We ran r²SCAN on Mg$_3$STe$_2$ (space group #44) and found that its average electron effective mass is 0.23 m_0.
When In3Al2As3Sb2 (space group R3m) (-1.5% biaxial strain in the (10-10) plane) is calculated with r²SCAN, the strain perpendicular to the (10$\bar{1}$0) plane is 1.123 %.
When Al$_3$Cd$_3$O$_2$SSb$_3$ (space group #8) is calculated with r²SCAN, the calculated E$_{gap}$ is 0.00 eV.
When LaNbO$_6$Sr$_2$ (space group #148) is calculated with MACE-MPA-0+D3(BJ) (machine-learned potential), the bulk modulus K is 121 GPa.
We ran PBEsol on Ni$_3$Si$_3$Ti$_2$Zr (space group #156) (on the lattice of ZrTi2Pt3Si3) (remark: without LO-TO splitting) and found that its highest phonon wavenumber at q = 0 (without LO–TO splitting) is 275 cm⁻¹.
When InSb-IV (space group #63) is calculated with HSE06, the mean density of states in a window of roughly ±0.4 eV centred on E$_F$ is 0.300 states/eV per atom.
We ran SevenNet-0 (machine-learned potential) on Ta3Fe3Ni3Al2Ga (space group Imm2) and found that its bulk modulus K is 198 GPa.
We ran PBEsol on BaLiSScSe$_2$ (space group #63) (+1% biaxial strain in the (100) plane) and found that its min. optical phonon freq. at Γ (imag. as negative) is 64.63 cm⁻¹, its average high-frequency dielectric constant is 7.267 and its long-wavelength refractive index n$_∞$ averaged over polarisation directions is 2.696.